gaseous SiF4(NHMe2), name: (dimethylamine)tetrafluorosilicon by CCSD(T)//ωB97X-D3(BJ) (remark: not checked against measurements; the ion is at best metastable; a dipole-bound anion wouldn't show in this basis) → EA_ad (anion is a loosely bound fragment complex) -0.71 eV
aminated monoclinic HfO2(001) with 3.8 × 10¹⁴ cm⁻² bridging NH2 and 3.8 × 10¹⁴ cm⁻² bridging OH, F atom (bonded to Si, and to Hf of the surface) of intact adsorbed SiF4, surface concentration Γ = 0.95 nm⁻² by HSE06 ΔSCF on r2SCAN+rVV10 geometries (remark: its lab check passed, but had no case like this; the surface is metastable, as it has a lower form) → EB(F 1s) (adsorbate-free surface E_vac = 0, calibrated to one experimental line) 689.91 eV
gas-phase reaction NiCl2 + PH3 → Ni(PH2)Cl + HCl by r2SCAN-D4//ωB97X-D3(BJ) (remark: the same calculation in ωB97M-V missed its lab check on transition metals' reaction enthalpies) → ΔH_rxn at 298 K 79.9 kJ mol⁻¹
polar o-phase (Pca21) Hf0.5Zr0.5O2 (100) film with 6 layers of metal ions and vacuum on both sides, P along the c axis, layer-ordered Hf/Zr with one cation species per plane, (1×2) in-plane cell, bare surfaces, 1 Ba on Hf sites and 1 O vacancy per 51 Å², dopants at the film centre by r2SCAN+rVV10 (remark: not checked against measurements) → site-averaged barium effective coordination number 6.9, mean Ba–ligand bond length 2.604 Å, mean Ba Bader charge 1.53 e, distance from the O vacancy to the nearest Ba atom 1.60 Å, mean bond-vector change far from the dopant atoms 0.06 Å
ordered Hf0.5Zr0.5O2 (Pc), C_O center, O site, CN = 1 Hf + 2 Zr, ⟨d⟩ = 2.11 Å, M = 0 μB (q = 0) and 1 μB (q = -1), metastable geometry for q = -1 by HISS (remark: one charge is never the lowest (negative U); this method missed its lab check) → acceptor ionization energy (0/-) 3.70 eV, E_CBM - E(0/-) 2.80 eV
bare WC(0001), ending in W, ordered monolayer of the thiol C6H6S (R-SH → RS* + ½ H2, R = phenyl), 3.9 molecules per nm², 2 per cell by BEEF-vdW on rev-vdW-DF2 geometries (remark: not checked against measurements) → Φ_bare 5.11 eV
α-AlF3(01-12) with one added AlF3 unit, ligand transfer F* + SiI(CH3)3 → I* + SiF(CH3)3, which hands I to the added Al atom (originally bonded to 5 F), 1.92 nm² cell by transition-state theory on rev-vdW-DF2//r2SCAN+rVV10 (remark: r2SCAN+rVV10 missed its lab check on barriers; a higher saddle may lie on the way; a lower path may exist; the barrier may be largely the molecule's release from another site) → log10(k/s⁻¹) from the adsorbed state at 150 °C -6.8, log10(k/s⁻¹) from the adsorbed state at 250 °C -2.9, log10(k/s⁻¹) from the adsorbed state at 350 °C -0.3
non-crystalline In–Ga–Zn oxide with [In]:[Ga]:[Zn] = 2:3:1, O atom (of a hydroxyl; neighbours Ga at 1.88 Å (which has 4 O), Ga at 1.95 Å (5 O); H at 1.011 Å; 1.01 Å from the defect) at interstitial H (charge +1; as a hydroxyl; nearest metals Ga at 2.3 Å, Ga at 2.5 Å, Ga at 2.5 Å, Ga at 2.9 Å and Zn at 3.0 Å), spectrum broadened by 1 eV, photon energies calibrated using the experimental ZnO peak by LAK with a full core hole on r2SCAN geometries (remark: not checked against measurements; a learned potential made the glass; includes a lasting rearrangement of the glass) → X-ray absorption cross-section σ at O K-edge peak 1 of 3 0.61 Mb, cross section at the 2nd of 3 maxima in the O K-edge NEXAFS 1.30 Mb, photoabsorption cross-section σ at the 3rd of 3 O K-edge peaks 1.25 Mb
loss of one H atom from adsorbed Ir(CH2CHCH2)(CO)3 to the Ir(211) surface, leaving Ir(CH2CCH2)(CO)3* and H*, at a NH precoverage of 7.7 per nm², supercell area of 1.82 nm² by r2SCAN+rVV10//rev-vdW-DF2 (remark: the same calculation in rev-vdW-DF2 missed its lab check on clean surfaces' barriers; an adsorbed state may be short-lived; it may split as it lands; the barrier may be far too high, as the path may not begin at the reactant's lowest pose) → reaction barrier measured from the adsorbed reactant 0.54 eV
the aqueous oxidation of the Si-H bond of SiH2(SiH3)-H (a cluster model of silicon) by peracetic acid with HF, 3 further explicit waters, etchant at 1 mol/L, its parts already together, one-step oxidation by LC-ωPBE-D3(BJ)/SMD//B3LYP-D4 (remark: this method missed its lab check) → ΔG‡(25 °C, largest rise from reactants or any earlier minimum) 156.2 kJ mol⁻¹, log10 of the per-bond transition state theory rate in s⁻¹ at 25 °C with 1 M preformed etchant complex -14.6
non-crystalline In–Ga–Zn oxide with [In]:[Ga]:[Zn] = 10:1:1, O atom (bonded to 4 In; 2.84 Å from the defect) at interstitial H (charge -1; as a hydroxyl; nearest metals In at 2.6 Å, In at 2.6 Å, In at 2.8 Å, In at 2.9 Å and Zn at 2.9 Å) by HSE06 on r2SCAN geometries (remark: such values missed their lab check; a learned potential made the glass; metals trap two of the electrons, and in HSE06 such forms are almost never as stable as charge +1; includes a lasting rearrangement of the glass) → ¹⁷O quadrupole coupling constant (C_Q) 2.19 MHz
cubic TiN (titanium nitride) (Fm-3m), [11-2]-oriented open step on the nitrogen-terminated (111) face, unreconstructed monolayer-height step, vicinal (7 11 9), L = 13.4 Å, edge termination ranked second in PBEsol energy at midway μ, lowest-coordinated atom 2-fold N, no excess or deficit of atoms, the N atom having 2 neighbours inside 2.53 Å by DFT-PBEsol → outward relaxation perpendicular to the vicinal surface relative to the bulk-terminated position -0.22 Å, average change from bulk in the lengths of bonds to neighboring atoms -14.9 %
gas-phase reaction CoCp2 + Si(OCH3)(OSiH3)3 → Co(CH3O)Cp + Si(OSiH3)3(cyclo[CHCHCHCHCH]), second reactant: a molecular model of a methoxy group; surface modeled: silica by ωB97X-D3(BJ) → ΔS_rxn at 298 K and 1 bar 20.4 J/(mol K), reaction zero-point energy change ΔE_ZPE -2.0 kJ mol⁻¹
AlAs (aluminum arsenide), H_i–H_i complex, charge 0, nearly D2d symmetry, atom: the other of the defect's two H, with 1 H as neighbours by DFT-r2SCAN → Einstein wavenumber ν̃_E in the stiffest direction with the remaining atoms held fixed 2819 cm-1, ν̃_E (intermediate-stiffness axis, all other atoms fixed) 658 cm-1, single-atom vibrational frequency in the softest direction with all other atoms frozen 314 cm-1
aqueous hydrolysis of the Si-O bond of Si(OH)2-O in the ring Si(OH)2O(SiH2O) (a cluster model of strained SiO2), assisted by NH3, associative pathway, 3 additional explicit waters, etchant concentration 1 mol/L by LC-ωPBE-D3(BJ)/SMD//B3LYP-D4 (remark: this method missed its lab check) → ΔG‡(25 °C, largest rise from reactants or any earlier minimum) 26.2 kJ mol⁻¹, base-10 logarithm of the per-bond Eyring rate in s⁻¹ at 25 °C and an etchant concentration of 1 mol L⁻¹ 8.2
orthorhombic RhSi (rhodium silicide) (Pnma), Ga_Si center, rich limits from the elemental reference phases or the onset of spontaneous vacancy formation, neglecting secondary compound phases by RPBE on r2SCAN geometries (remark: not checked against measurements) → defect formation energy of dissolved Ga, Rh-rich chemical potentials, bulk Ga reference -0.93 eV, defect formation energy of dissolved Ga, Si-rich chemical potentials, bulk Ga reference 0.65 eV
Si (Fd-3m), Au on Si's site at the perfect screw dislocation, Burgers vector 1/2⟨110⟩, line along ⟨110⟩, core structure: glide set, reconstructed with a double period, one defect per 15.4 Å of line by DFT-r2SCAN (remark: not checked against measurements) → 0/-1 charge-state transition energy at the dislocation core, referenced to the bulk valence band edge 0.43 eV, charge transition level ε(+1/0) in the bulk, relative to the VBM 0.14 eV, charge transition level ε(0/-1) in the bulk, relative to the VBM 0.50 eV
amorphous indium gallium oxide with an atomic In:Ga ratio of 1:5, O atom (neighbours Ga at 1.95 Å (which has 4 O), Ga at 1.98 Å (5 O), Ga at 2.01 Å (5 O), Ga at 2.27 Å (5 O); 3.87 Å from the defect) at an O vacancy (charge +2; the missing O was bonded to 1 In and 2 Ga; nearest metals Ga at 2.4 Å, Ga at 2.6 Å, In at 2.6 Å, In at 3.0 Å and Ga at 3.1 Å) by r2SCAN with half a core hole (remark: such values missed their lab check; a learned potential made the glass; includes a lasting rearrangement of the glass) → O K-edge absorption onset shift relative to the same atom without the defect 0.41 eV, E_centroid(with defect) − E_centroid(without defect) for the same atom's O K-edge absorption -0.60 eV
quartz (silica) (P3221), Hf_Si–Hf_Si complex, lowest-energy structure taken separately for each charge by DFT-HSE06 (remark: the pair may not be bound; depends on the cell's size; not checked against measurements) → pressure coefficient of the (+1/0) transition level relative to the valence band maximum 153 meV/GPa, pressure dependence of the (+1/0) level depth below EC, d(EC − ET)/dP -48 meV/GPa
amorphous indium zinc oxide with an atomic In:Zn ratio of 5:1, Zn atom (bonded to 5 O; 2.66 Å from the defect) at interstitial H (charge +1; as a hydroxyl; nearest metals Zn at 2.4 Å, In at 2.6 Å, Zn at 2.7 Å, In at 2.7 Å and In at 2.8 Å) by HSE06 on r2SCAN geometries (remark: such values missed their lab check; a learned potential made the glass) → zinc-67 quadrupolar coupling C_Q -13.5 MHz
solid Cr(py)(CO)3, molecular crystal, space group P21/c, 4 formula units per primitive cell by r2SCAN+rVV10//rev-vdW-DF2 (remark: the same calculation in rev-vdW-DF2 missed its lab check on differences between like compounds; melting and decomposition are ignored) → log10 of the 25 °C saturation vapor pressure in Pa -2.0, log10 of the 75 °C saturation vapor pressure in Pa 0.5, log10 of the 125 °C saturation vapor pressure in Pa 2.4, sublimation temperature at 1 Torr vapor pressure 389 K
ferroelectric strontium bismuth tantalate, F_i center by DFT-r2SCAN (remark: the spin is unsure; a lower state may be missing; the guest may have taken a host atom's site) → number of unpaired electrons per defect of charge +4 1, number of unpaired electrons per defect of charge +3 0.0, number of unpaired electrons per defect of charge +1 0.0, local magnetic moment on the F atom in charge state +4, within its PAW sphere 0.00 μ_B
gaseous YCp2H, name: bis(cyclopentadienyl)hydridoyttrium by ωB97X-D3(BJ) → Hirshfeld partial charge on yttrium 0.54 e, Hirshfeld (stockholder) charge per cyclopentadienyl fragment -0.13 e, q_Hirshfeld(terminal H on central Y) -0.28 e
non-crystalline In–Ga–Zn oxide with [In]:[Ga]:[Zn] = 2:1:1, H atom (neighbours Ga at 1.57 Å (which has 3 O), Ga at 2.02 Å (4 O); nearest O at 2.52 and 2.52 Å) at an O vacancy holding one H (charge -1; as H on metal; the missing O was bonded to 1 In and 2 Ga; nearest metals Ga at 1.9 Å, Ga at 2.0 Å, In at 2.3 Å, In at 3.0 Å and Zn at 3.5 Å) by LAK on r2SCAN geometries (remark: such values missed their lab check, which had only other elements; a learned potential made the glass; it may ionize in a larger cell; metals trap two of the electrons, and in HSE06 such forms are almost never as stable as charge +1) → C_Q(²H) 0.089 MHz, quadrupolar asymmetry 0.10
amorphous In-Ga-Zn oxide (In:Ga:Zn = 3:1:2), In atom (bonded to 4 O; to 5 O without the defect; 2.27 Å from the defect) at an O vacancy (charge 0; the missing O was bonded to 3 In; nearest metals In at 1.9 Å, In at 1.9 Å, In at 2.3 Å, Zn at 3.5 Å and Zn at 3.5 Å) by HSE06 on r2SCAN geometries (remark: such values missed their lab check, which had only other elements; a learned potential made the glass) → ¹¹⁵In NMR quadrupolar coupling parameter C_Q -178 MHz
hexagonal Ru (ruthenium) (P63/mmc), C-Cl pair, with C interstitial and Cl substituting off-center for Ru,, 96-site cell, pair separation 3.51 Å, no common host neighbours, C with 6 and Cl with 3 Ru neighbours by DFT-r2SCAN → relaxation volume change ΔV_rel on pairing -0.2 Å³, greatest distance moved by a host atom 0.15 Å, partial charge on carbon from Bader analysis -0.85 e, shortest C-Ru interatomic distance 1.98 Å, partial charge on chlorine from Bader analysis -0.47 e, shortest Cl-Ru interatomic distance 2.29 Å
VN (Fm-3m), in shear on (110) along [1-10], other stresses relaxed by DFT-r2SCAN (remark: in r2SCAN the structure is unstable, or nearly so, even before it's strained; run without spin, though a magnetic state lies lower at the highest stress) → τ_true at shear strain γ = 1.4% 3.31 GPa, τ_true at shear strain γ = 3.5% 8.30 GPa, τ_true at shear strain γ = 7% 15.9 GPa, τ_true at shear strain γ = 10.5% 22.1 GPa, τ_true at shear strain γ = 14% 26.3 GPa, τ_true at shear strain γ = 17.5% 28.9 GPa
HfO2/SiO2 on Si(110), O atom (bonded to 3 Hf at 2.02 to 2.29 Å; 2.5 Å from the defect's centre; 4.5 Å into the amorphous HfO2 from the SiO2/HfO2 interface nearest the channel's lower face) at an O vacancy (charge 0; 4.8 Å into the amorphous HfO2 from the SiO2/HfO2 interface nearest the channel's upper face) in a stack by PBEsol ΔSCF on HSE06 geometries (remark: atoms' shifts narrowly missed their lab check; one small model of the interface) → O 1s chemical shift relative to the same atom in the absence of the defect 0.17 eV, O 1s chemical shift due to initial-state effects, relative to the same atom in the defect-free system 0.29 eV, final-state relaxation contribution to the O 1s BE shift vs. the same atom with no defect -0.12 eV
AlN (aluminum nitride), Ru_i center, +2 charge state, 1 × 10²⁰ defects per cm³, excluding scattering by free carriers, isotropic average by HSE06 (partly with r2SCAN force constants) + T-matrix and Boltzmann transport (remark: the same calculation in r2SCAN missed its lab check on dopants that give free carriers; the defect's scattering is probably a little low) → phononic thermal conductivity kph at 200 K 160 W/(m·K), phononic thermal conductivity kph at 400 K 95.6 W/(m·K), phononic thermal conductivity kph at 600 K 71.3 W/(m·K)
bilayer of GaSe-type Ga2SeTe (Te-Ga-Ga-Se from the bottom) on SnSe2 in AbC CbbC stacking, stacking notation starts at the bottom, capitals mark anions, common in-plane lattice imposed on the layers by HSE06-D3(BJ) on r2SCAN+rVV10 geometries (remark: not checked against measurements; sensitive to the layer spacing, which this method didn't relax) → energy relative to AbC AccA stacking 148.25 meV per unit cell
an O vacancy with 2 N in place of 2 O beside it near the interface of amorphous HfO2 on amorphous In2O3, 6.5 Å into the amorphous In2O3 from interface 1 by HISS (remark: one site in one model; shallow levels aren't counted; involves a charge at which two N have bonded as N2 or its anion; the defect moves or rebonds away from this site; includes a wider rearrangement of the stack) → stable charge state at the a-In2O3 VBM 6 e, stable charge state at the CBM of amorphous In2O3 5 e
TiSi2 (Cmcm), interstitial C, most stable site, C next to 3 Si and 2 Ti by DFT-r2SCAN → partial charge on carbon from Bader analysis -2.51 e, C Bader volume 12.8 Å³